Simulation summary

DFT-PBEsol gives Li2Cu2TeO6 (C2/m) a maximum spin magnetic moment on a single atom of 0.551 μB.